{"compound": "V_O in a-In-Ga-Zn-O (In:Ga:Zn = 3:2:1)", "system": "174-atom supercell, sample 4", "method": "r²SCAN + transition-state theory", "remark": "a learned potential made the glass; not checked against measurements; corrected for the glass's own relaxation; a lower path may be missing", "Arrhenius activation energy of the defect diffusivity (q = +2, 100–400 °C) [eV]": 1.44, "base-10 logarithm of the diffusivity prefactor D_0 in cm²/s in the +2 charge state, 100–400 °C": -1.5}
{"compound": "hydrogen interstitial defect in amorphous In-Ga-Zn oxide of metal composition In:Ga:Zn = 1:1:2", "system": "162-atom supercell, sample 6", "method": "HSE06 (relaxed in HSE06) + transition-state theory with r²SCAN prefactors", "remark": "a learned potential made the glass; the activation energy is too high, to judge by measurements", "Arrhenius activation energy of the defect diffusivity (q = +1, 100–400 °C) [eV]": 1.26, "base-10 logarithm of the diffusivity prefactor D_0 in cm²/s in the +1 charge state, 100–400 °C": -0.9}
{"compound": "hydrogen interstitial in melt-quenched amorphous InGaZnO4 (270 K/ps)", "system": "168-atom supercell, sample 1", "method": "HISS + transition-state theory with r²SCAN prefactors", "remark": "a learned potential made the glass; the activation energy is too high, to judge by measurements", "Arrhenius activation energy of the defect diffusivity (q = +1, 100–400 °C) [eV]": 1.47, "base-10 logarithm of the diffusivity prefactor D_0 in cm²/s in the +1 charge state, 100–400 °C": -0.9}
{"compound": "V_O in a-In-Ga-Zn-O (In:Ga:Zn = 1:4:1)", "system": "174-atom supercell, sample 5", "method": "DD-PBE0 + transition-state theory with r²SCAN prefactors", "remark": "a learned potential made the glass; not checked against measurements; the highest saddle's energy is only estimated", "Arrhenius activation energy of the defect diffusivity (q = +2, 100–400 °C) [eV]": 1.62, "base-10 logarithm of the diffusivity prefactor D_0 in cm²/s in the +2 charge state, 100–400 °C": -0.5}
{"compound": "hydrogen interstitial defect in amorphous In-Ga-Zn oxide of metal composition In:Ga:Zn = 1:3:2", "system": "168-atom supercell, sample 6", "method": "r²SCAN + transition-state theory", "remark": "a learned potential made the glass; the activation energy is too high, to judge by measurements", "Arrhenius activation energy of the defect diffusivity (q = +1, 100–400 °C) [eV]": 1.16, "base-10 logarithm of the diffusivity prefactor D_0 in cm²/s in the +1 charge state, 100–400 °C": -0.5}
{"compound": "V_O in a-In-Ga-O (In:Ga = 1:1)", "system": "sample-averaged", "method": "HISS + transition-state theory with r²SCAN prefactors", "remark": "a learned potential made the glass; not checked against measurements", "Arrhenius activation energy of the defect diffusivity (q = +2, 100–400 °C) [eV]": 1.60}
{"compound": "V_O in a-In-Ga-Zn-O (In:Ga:Zn = 1:1:4)", "system": "156-atom supercell, sample 4", "method": "HSE06 (relaxed in HSE06) + transition-state theory with r²SCAN prefactors", "remark": "a learned potential made the glass; not checked against measurements; the highest saddle's energy is only estimated", "Arrhenius activation energy of the defect diffusivity (q = +2, 100–400 °C) [eV]": 1.51, "base-10 logarithm of the diffusivity prefactor D_0 in cm²/s in the +2 charge state, 100–400 °C": -0.7}
{"compound": "V_O in a-Ga-Zn-O (Ga:Zn = 1:1)", "system": "162-atom supercell, sample 7", "method": "r²SCAN + transition-state theory", "remark": "a learned potential made the glass; not checked against measurements", "Arrhenius activation energy of the defect diffusivity (q = +2, 100–400 °C) [eV]": 1.56, "base-10 logarithm of the diffusivity prefactor D_0 in cm²/s in the +2 charge state, 100–400 °C": -1.5}